Simulation summary

At the r²SCAN+rVV10 level, single-layer CuLaP2Se6 with the CuInP2S6 structure (transition state of coherent polarization reversal at fixed lattice) (remark: not checked against measurements) shows a shortest Cu-Se distance (Cu with 6 neighbors) of 2.44 Å, a longest Cu-Se distance (Cu with 6 neighbors) of 3.17 Å, a shortest La-Se distance (La with 6 neighbors) of 3.02 Å and a longest La-Se distance (La with 6 neighbors) of 3.06 Å.